Simulation summary

Ti72W18N10 with an amorphous structure, quenched from the melt / GGA-PBEsol (remark: a learned potential made the glass) / typical distance from each N atom to its closest N neighbor 3.38 angstrom / typical nearest-neighbor distance dNN from N sites to W atoms 3.47 angstrom / typical nearest-neighbor distance dNN from N sites to Ti atoms 2.02 angstrom / typical distance from each W atom to its closest W neighbor 2.60 angstrom / typical nearest-neighbor distance dNN from W sites to Ti atoms 2.60 angstrom / typical distance from each Ti atom to its closest Ti neighbor 2.65 angstrom